Q: What does optB88-vdW//rev-vdW-DF2 give for the reaction CH2CHCH2* + O* → CH2CHCH* + OH* on Rh(100) (remark: the same calculation in rev-vdW-DF2 missed its lab check)?
A: The activation barrier from the separately adsorbed reactants is 1.13 eV.

Task: estimate the r2SCAN+rVV10 result for the band of the bend of NH bonded to Ru and Si (mixed with the bend of CH bonded to two C and Ru; the higher in wavenumber of 2 such; one mode per cell) at the reacting site after the step N-H* + RuCp2 → N-Ru(C5H5)* + CpH on β-Si3N4(0001) functionalized with NH2 at 6.0/nm² and NH at 6.0/nm² (1.5 nm² cell) (remark: such values missed their lab check in r2SCAN+rVV10; the product may have lower forms).
Answer: harmonic wavenumber 1029 cm-1

Task: estimate the RPBE//rev-vdW-DF2 result for the surface reaction HI* + O* → OH* + I* on the Co/Si-terminated CoSi2(110) surface (remark: a lower minimum lies just before the saddle; the top lies below the separated reactants or products).
Answer: activation barrier from the separately adsorbed reactants -0.01 eV

Task: estimate the DFT (r2SCAN) result for the (112)[1-10] symmetric tilt grain boundary in C11b MoSi2 (pulled along its normal at 0 K with the lateral lattice held, 42-site bicrystal 4.5 Å across at its narrowest with boundaries 14 Å apart, 450 eV cutoff, strain counted from the clean bicrystal's length, tension positive) (remark: not fully relaxed).
Answer: normal stress (at 10.5% strain) 15.6 GPa and normal stress (at 12% strain) 15.3 GPa

Task: estimate the HSE06 on r2SCAN geometries result for an O atom (bonded to 3 In at 2.08 to 2.18 Å) in amorphous In-Ga oxide (In:Ga = 2:1) (defect-free, quenched sample 7) (remark: such values missed their lab check; a learned potential made the glass).
Answer: quadrupole coupling C_Q of ¹⁷O 2.56 MHz

Task: estimate the DFT (PBEsol) result for Bi_6 on clean Si(100)-p(2×2) with buckled dimers (lowest form found, unreacted with the surface) (remark: the same calculation in r2SCAN+rVV10 missed its lab check).
Answer: binding energy per atom against isolated adatoms (positive if bound) 0.65 eV, energy to detach one atom as an isolated adatom 1.11 eV, binding energy per atom against free atoms (positive if bound) 3.53 eV, energy to split into adsorbed clusters of 4 and 2 atoms -0.30 eV and energy to split into adsorbed clusters of 3 and 3 atoms 0.18 eV

Task: estimate the G0W0@ωB97X-D3(BJ)//ωB97X-D3(BJ) result for gaseous RuS2 (name: ruthenium disulfide) (remark: not checked against measurements; a ground state's spin is unsure).
Answer: binding energy of occupied level 13 (counted from the highest, with levels of like energy grouped) 12.4 eV, binding energy of occupied level 14 (counted from the highest, with levels of like energy grouped) 12.4 eV, binding energy of occupied level 15 (counted from the highest, with levels of like energy grouped) 12.9 eV, binding energy of occupied level 16 (counted from the highest, with levels of like energy grouped) 13.4 eV, binding energy of occupied level 17 (counted from the highest, with levels of like energy grouped) 21.0 eV and binding energy of occupied level 18 (counted from the highest, with levels of like energy grouped) 21.3 eV

Q: What does harmonic transition-state theory on r2SCAN+rVV10//rev-vdW-DF2 give for the ZrF4* + H* → ZrF3* + HF* step on Al-terminated ZrAl3(110) with the D0₂₃ structure (remark: the same calculation in rev-vdW-DF2 missed its lab check on barriers; a lower minimum lies just before the saddle)?
A: The log10 of the forward rate constant in s⁻¹ (200 °C, per site at unit coverages) is -20.8, the log10 of the forward rate constant in s⁻¹ (300 °C, per site at unit coverages) is -14.6 and the log10 of the forward rate constant in s⁻¹ (400 °C, per site at unit coverages) is -10.3.

Task: estimate the LAK on r2SCAN geometries result for a Ga atom (bonded to 4 O; 3.68 Å from the defect) at an O vacancy holding one H (charge -1; as H on metal; the missing O was bonded to 1 In and 2 Ga; nearest metals Ga at 1.6 Å, Ga at 2.0 Å, In at 2.2 Å, Ga at 3.3 Å and Ga at 3.3 Å) in amorphous In-Ga oxide (In:Ga = 1:5) (remark: such values missed their lab check; a learned potential made the glass; metals trap two of the electrons, and in HSE06 such forms are almost never as stable as charge +1).
Answer: quadrupole coupling C_Q of ⁷¹Ga 21.9 MHz

Q: What does DFT (r2SCAN) give for an O atom (bonded to 4 Zn; 3.10 Å from the defect) at an O vacancy holding one H (charge -1; as H on metal; the missing O was bonded to 1 Ga and 3 Zn; nearest metals Ga at 1.8 Å, Zn at 2.6 Å, Zn at 2.6 Å, Zn at 2.7 Å and Ga at 2.8 Å) in amorphous gallium-zinc oxide (1:1 Ga:Zn) (remark: such values missed their lab check; a learned potential made the glass; metals trap two of the electrons; includes a lasting rearrangement of the glass; the sign means little, as η is near 1)?
A: The quadrupole coupling C_Q of ¹⁷O is -1.94 MHz and the field-gradient asymmetry η is 0.90.

Q: What does rev-vdW-DF2 give for the band of the Si-O stretch of OH bonded to Si (mixed with the motion of the slab's own bonds; the higher in wavenumber of 2 such; one mode per cell) at the reacting site before the step Al-O-H* + HfCl4 → Al-O-HfCl3* + HCl (earlier: AlMe3 monomer binds at O-H and loses Me as CH4, then H2O replaces the grafted group's Me with OH, releasing CH4 (twice)) on (101) surface of α-cristobalite SiO2 with 4.9 Q³ silanols/nm² (1.6 nm² cell) (remark: such values missed their lab check in r2SCAN+rVV10)?
A: The harmonic wavenumber is 957 cm-1.

Task: estimate the transition-state theory on r2SCAN+rVV10 result for the reaction Fe(CO)5 → Fe(CO)4* + CO (neutral ligand's displacement) on α-phase Al2O3(0001) surface after hydroxylation, with an areal density of bridging OH of 15.3 nm⁻² (1.37 nm² cell) (remark: not checked against measurements).
Answer: log10 of the rate of crossing the barrier in s⁻¹ (from the gas at 1 Torr, per free site, 100 °C) -15.6, log10 of the rate of crossing the barrier in s⁻¹ (from the gas at 1 Torr, per free site, 200 °C) -12.0, log10 of the rate of crossing the barrier in s⁻¹ (from the gas at 1 Torr, per free site, 300 °C) -9.5, log10 of the rate of crossing the barrier in s⁻¹ (from the gas at 1 Torr, per free site, 400 °C) -7.8, log10 of the rate constant of crossing the barrier in s⁻¹ (from the adsorbed state, 100 °C) -10.7 and log10 of the rate constant of crossing the barrier in s⁻¹ (from the adsorbed state, 200 °C) -5.6